Simulation summary

When Lu3Nb2C5 (R-3m) is calculated with r²SCAN, the average volume per atom is 13 Å3/atom.